Calculated properties

We ran r2SCAN meta-GGA on tetragonal YPd2P2 (space group I4/mmm) and found that its unscreened Drude plasma energy is 4.50 eV, its unscreened plasma energy (minimum over polarisation directions) is 4.29 eV, its lowest bulk plasmon energy is 16.15 eV, its opaque-surface solar absorptance α_sol is 50 %, its luminous transmittance T_lum for a 10 nm thin film is 36 % and its width of the hyperbolic region is 0.00 eV.

We ran r2SCAN meta-GGA on rhombohedral Sc8CAs3Se4 (space group R-3m) and found that its unscreened Drude plasma energy is 3.70 eV, its unscreened plasma energy (minimum over polarisation directions) is 3.37 eV, its lowest bulk plasmon energy is 18.10 eV, its opaque-surface solar absorptance α_sol is 63 %, its luminous transmittance T_lum for a 10 nm thin film is 43 % and its width of the hyperbolic region is 0.00 eV.

We ran r2SCAN meta-GGA on rhombohedral HfZrAuC (space group R3m) and found that its unscreened Drude plasma energy is 3.09 eV, its unscreened plasma energy (minimum over polarisation directions) is 2.04 eV, its lowest bulk plasmon energy is 13.88 eV, its −ε_1/ε_2 at 633 nm is 0.12, its opaque-surface solar absorptance α_sol is 47 % and its luminous transmittance T_lum for a 10 nm thin film is 34 %.

We ran r2SCAN meta-GGA on β-erbium dihydride (space group Fm-3m) and found that its unscreened Drude plasma energy is 5.02 eV, its lowest bulk plasmon energy is 1.79 eV, its interband threshold energy E_ib is 2.26 eV, its spectral width of the transmission window above the plasmon is 0.48 eV, its opaque-surface solar absorptance α_sol is 46 % and its luminous transmittance T_lum for a 10 nm thin film is 83 %.

When CuAgZn2 (space group P4/mmm) is calculated with r2SCAN meta-GGA, the unscreened Drude plasma energy is 9.64 eV, the unscreened plasma energy (minimum over polarisation directions) is 9.53 eV, the lowest bulk plasmon energy is 9.79 eV, the −ε_1/ε_2 at 633 nm is 1.2, the opaque-surface solar absorptance α_sol is 18 % and the luminous transmittance T_lum for a 10 nm thin film is 34 %.

When tetragonal La2PdAu3Si4 (space group P-4m2) is calculated with r2SCAN meta-GGA, the unscreened Drude plasma energy is 4.24 eV, the unscreened plasma energy (minimum over polarisation directions) is 2.92 eV, the lowest bulk plasmon energy is 13.72 eV, the opaque-surface solar absorptance α_sol is 44 %, the luminous transmittance T_lum for a 10 nm thin film is 24 % and the width of the hyperbolic region is 0.00 eV.

When monoclinic ScCo2Si3 (space group C2/m) is calculated with r2SCAN meta-GGA, the unscreened Drude plasma energy is 2.80 eV, the unscreened plasma energy (minimum over polarisation directions) is 1.56 eV, the lowest bulk plasmon energy is 19.35 eV, the opaque-surface solar absorptance α_sol is 49 %, the luminous transmittance T_lum for a 10 nm thin film is 25 % and the width of the hyperbolic region is 0.05 eV.

We ran r2SCAN meta-GGA on monoclinic Sc2Ni2Be (space group C2/c) and found that its unscreened Drude plasma energy is 3.36 eV, its unscreened plasma energy (minimum over polarisation directions) is 2.41 eV, its lowest bulk plasmon energy is 14.17 eV, its −ε_1/ε_2 at 633 nm is 0.21, its opaque-surface solar absorptance α_sol is 38 % and its luminous transmittance T_lum for a 10 nm thin film is 27 %.